{"compound": "RbH(100) (Fm-3m)/Pb2ZrTiO6(110) (I4mm) [perovskite (100)] heterostructure", "method": "r2SCAN+rVV10 with HSE06 band edges", "conduction-band offset (film minus the substrate) [eV]": 1.03}
{"compound": "PbS(100) (Fm-3m)/CuAlO2(10-10) (P63/mmc) heterostructure", "method": "r2SCAN+rVV10 with HSE06 band edges", "remark": "this method missed its lab check", "conduction-band offset (film minus the substrate) [eV]": -1.15}
{"compound": "GeSb2Te4(0001) (R-3m)/SiC(110) (F-43m) heterostructure", "method": "r2SCAN+rVV10 with HSE06 band edges", "remark": "this method missed its lab check", "conduction-band offset (film minus the substrate) [eV]": -0.68}
{"compound": "LaNbO4(010) (C2/c)/Bi2S3(100) (Pnma) heterostructure", "method": "r2SCAN+rVV10 with HSE06 band edges", "conduction-band offset (film minus the substrate) [eV]": 1.90}
{"compound": "MgGeAs2(001) (I-42d)/Ge(100) (Fd-3m) heterostructure, fit 3", "method": "r2SCAN+rVV10 with HSE06 band edges", "remark": "this method missed its lab check", "conduction-band offset (film minus the substrate) [eV]": 0.27}
{"compound": "AgAlS2(101) (I-42d)/ZnSiAs2(101) (I-42d) heterostructure", "method": "r2SCAN+rVV10 with HSE06 band edges", "remark": "this method missed its lab check", "conduction-band offset (film minus the substrate) [eV]": 0.41}
{"compound": "Cu2CdGeS4(010) (Pmn21)/PbSe(111) (Fm-3m) heterostructure", "method": "r2SCAN+rVV10 with HSE06 band edges", "remark": "this method missed its lab check", "conduction-band offset (film minus the substrate) [eV]": 0.01}
{"compound": "P21/m Bi2In4S9(101) on P21/m In6S7(101)", "method": "r2SCAN+rVV10 with HSE06 band edges", "remark": "this method missed its lab check", "conduction-band offset (film minus the substrate) [eV]": 0.27}
{"compound": "PdSe2(001) (Pbca)/Ag3PO4(100) (P-43n) heterostructure", "method": "r2SCAN+rVV10 with HSE06 band edges", "conduction-band offset (film minus the substrate) [eV]": -0.26}
{"compound": "Bi4Si3O12(110) (I-43d)/InGaP2(112) (P-4m2) [zincblende (110)] heterostructure", "method": "r2SCAN+rVV10 with HSE06 band edges", "remark": "this method missed its lab check", "conduction-band offset (film minus the substrate) [eV]": 0.77}
{"compound": "Bi2Al4O9(010) (Pbam)/BiOF(001) (P4/nmm) heterostructure", "method": "r2SCAN+rVV10 with HSE06 band edges", "remark": "this method missed its lab check", "conduction-band offset (film minus the substrate) [eV]": 0.85}
{"compound": "Bi12GeO20(100) (I23)/Ca3VN3(100) (Cmcm) heterostructure", "method": "r2SCAN+rVV10 with HSE06 band edges", "conduction-band offset (film minus the substrate) [eV]": -0.86}
{"compound": "Fm-3m PbSe(110) on C2/m CuNbO3(110)", "method": "r2SCAN+rVV10 with HSE06 band edges", "remark": "this method missed its lab check", "conduction-band offset (film minus the substrate) [eV]": -0.92}
{"compound": "AlInP2(001) (P-4m2) [zincblende (100)]/AlAs(100) (F-43m) heterostructure, fit 2", "method": "HSE", "remark": "not checked against measurements", "conduction-band offset (film minus the substrate) [eV]": 0.09}
{"compound": "P3121 BiPO4(0001) on Fd-3m ZnAl2S4(111)", "method": "r2SCAN+rVV10 with HSE06 band edges", "remark": "this method missed its lab check", "conduction-band offset (film minus the substrate) [eV]": -0.50}
{"compound": "Si(110) (Fd-3m)/Bi2In4S9(100) (P21/m) heterostructure", "method": "r2SCAN+rVV10 with HSE06 band edges", "remark": "this method missed its lab check", "conduction-band offset (film minus the substrate) [eV]": 0.94}
{"compound": "AgSbF6(110) (Ia-3)/CsPbF3(110) (Pm-3m) heterostructure", "method": "r2SCAN+rVV10 with HSE06 band edges", "remark": "this method missed its lab check", "conduction-band offset (film minus the substrate) [eV]": -2.06}
{"compound": "Ba3P2O8(0001) (R-3m)/Bi2Te2S(0001) (R-3m) heterostructure", "method": "r2SCAN+rVV10 with HSE06 band edges", "remark": "this method missed its lab check", "conduction-band offset (film minus the substrate) [eV]": 6.63}
{"compound": "InGaO3(10-10) (P63/mmc)/BiPO4(0001) (P3121) heterostructure", "method": "r2SCAN+rVV10 with HSE06 band edges", "conduction-band offset (film minus the substrate) [eV]": -2.24}
{"compound": "P42/mnm GeO2(100) on Fm-3m PbS(100)", "method": "r2SCAN+rVV10 with HSE06 band edges", "remark": "this method missed its lab check", "conduction-band offset (film minus the substrate) [eV]": -0.25}
{"compound": "I4/mcm SrS2(112) on I4/mmm Bi2O2Se(103)", "method": "r2SCAN+rVV10 with HSE06 band edges", "conduction-band offset (film minus the substrate) [eV]": 2.21}
{"compound": "XeF4(10-2) (P21/c)/BiScO3(010) (Cc) heterostructure", "method": "r2SCAN+rVV10 with HSE06 band edges", "remark": "this method missed its lab check", "conduction-band offset (film minus the substrate) [eV]": -0.12}
{"compound": "Si3N4(10-10) (P63/m)/Bi2Te2S(0001) (R-3m) heterostructure", "method": "r2SCAN+rVV10 with HSE06 band edges", "remark": "this method missed its lab check", "conduction-band offset (film minus the substrate) [eV]": 4.46}
{"compound": "Cu2SnS3(010) (Cc)/PbS(110) (Fm-3m) heterostructure", "method": "r2SCAN+rVV10 with HSE06 band edges", "remark": "this method missed its lab check", "conduction-band offset (film minus the substrate) [eV]": -0.30}